DFT (r2SCAN) run on ordered Mg0.25Zn0.75S [No. 115], with the lattice vectors of CdZn3S4 finished: εs = 8.3
hybrid DFT (HSE06) run on Cd3In2GaSb3S3 [No. 8] finished: atomic volume = 29.4 Å³ per atom
rMS-RPBEl run on ordered Cs0.5Rb0.5S [No. 44] finished: computed minimum vertical band gap = 2.523 eV
DFT (r2SCAN) run on Ta2V3Re [No. 166] finished: density ρ = 12.73 g/cm³, mean nearest-neighbour distance = 2.672 Å, unit-cell edge length a = 5.060 Å, unit-cell parameter c = 12.37 Å, mean distance d_avg of the 6 nearest atoms from the Re site = 2.527 Å
DFT-PBEsol run on ordered NbNiSi0.25Ge0.75 [No. 107] finished: D(E) averaged from about 0.4 eV below to about 0.4 eV above EF = 0.716 states/eV per atom, modulus of rigidity (Hill average) = 90.07 GPa, Hill-averaged Young's modulus = 236.1 GPa, maximum phonon frequency at Γ (simulation cell) = 400.5 cm-1, alloy formation enthalpy from the P4/nmm parent compounds NbNiSi and NbNiGe = 1.109 meV/atom, νH = 0.311
hybrid DFT (HSE06) run on Mg5ZnO6 [No. 123], under 4.5 GPa finished: computed minimum vertical band gap = 5.771 eV
DFT (r2SCAN) run on LaAgAuSi2 [No. 22] finished: density ρ = 8.469 g/cm³, mean nearest-neighbour distance = 2.634 Å, mean interatomic distance between silver and its 4 nearest neighbouring atoms = 2.600 Å, mean interatomic distance between gold and its 4 nearest neighbouring atoms = 2.600 Å
PET-OMat-S (machine-learned potential) run on Cd7S3SeTe3 [R3m] finished: heat of formation = -0.53 eV atom⁻¹
hybrid DFT (HSE06) run on Ti2V3Cu [No. 166] finished: computed VBM–CBM gap = 0.00 eV
DFT (r2SCAN) run on Cs2SeBr6 [No. 225] finished: density ρ = 4.257 g/cm³, mean nearest-neighbour distance = 2.874 Å, unit-cell edge length a = 10.88 Å, mean distance d_avg of the 6 nearest atoms from the Se site = 2.596 Å
DFT (r2SCAN) run on SrVF6 [No. 166], (11-20)-plane biaxial strain: -1% (remark: doubtful: the cells may differ in a second way, such as a distortion that only some of them made, so their differences needn't come from the stated change; without LO-TO splitting) finished: maximum zone-center phonon frequency (no LO-TO splitting) = 640 cm-1
TM run on ordered Rb0.5Cs0.5YSe2 [No. 187] finished: atomic volume = 30.8 Å³ per atom
rVV10 run on Sr2AsPS6 [R3] finished: atomic volume = 25.8 Å³ per atom
DFT (LDA) run on KNaS [P63/mmc] (remark: doubtful: it relaxed to a cell whose proportions differ from the given one's by over 8%) finished: heat of formation = -1.15 eV atom⁻¹
SevenNet-0 (machine-learned potential) run on Sc5GaN6 [Pmmm] finished: frequency of the lowest Γ-point optical mode (negative values denote imaginary frequencies) = 100.5 cm-1
SG4 run on RbBr2 [No. 12] finished: atomic volume = 41.3 Å³ per atom
DFT (r2SCAN) run on Mg2ZnNi [No. 123] finished: D(E) averaged from about 0.2 eV below to about 0.2 eV above EF = 0.380 states/eV per atom, direction-averaged Drude plasma frequency = 6.781 eV, ab-plane unscreened plasma frequency = 6.895 eV, ħω_p,c = 6.546 eV, orientation-averaged ρλ product = 9.284 10⁻¹⁶ Ω m², (ρλ)_ab = 9.326 10⁻¹⁶ Ω m²
DFT-PBEsol run on MgGaAl [No. 74] (remark: without LO-TO splitting) finished: maximum zone-center phonon frequency (no LO-TO splitting) = 383 cm-1
SCAN run on ZrIrAuIn [No. 216] finished: atomic volume = 18.0 Å³ per atom
hybrid DFT (HSE06) run on WVSi2 [P4mm] finished: computed VBM–CBM gap = 0.00 eV
HISS run on LaIrH6 [No. 166], (11-20)-plane biaxial strain: -2.4% finished: computed minimum vertical band gap = 4.438 eV
DFT-PBEsol run on MgTiN2 [R-3m], +3% biaxial strain in the (0001) plane finished: energy relative to the unstrained structure = 27.83 meV/atom, mean biaxial stress (tension positive) = 14.85 GPa
DFT (LDA) run on RbInO2 [R-3m] (remark: doubtful: it includes the strain energy of another functional's geometry) finished: heat of formation = -1.81 eV atom⁻¹
PET-OMAD-S+D3(BJ) (machine-learned potential) run on Hf3S3Se2Te [No. 146] finished: elastic stiffness coefficient c44 = 20.99 GPa, νH = 0.207